First-principles data

## a-InGaZnO$_4$ (cooling rate 270 K/ps), Ga atom (neighbours O at 1.83, 1.85 and 1.86 Å; H at 1.64 Å; nearest metal Zn at 2.83 Å; 1.64 Å from the defect) at an O vacancy holding two H (charge 0; as two H on metals; the missing O was bonded to 2 In, 1 Ga and 1 Zn; nearest metals Ga at 1.8 Å, In at 2.2 Å, In at 2.3 Å, Zn at 2.3 Å and In at 3.6 Å)
LAK ΔSCF on r2SCAN geometries results
remark: not checked against measurements; a learned potential made the glass
ΔBE(Ga 2p) relative to the Ga mean in the defect-free film: 0.13 eV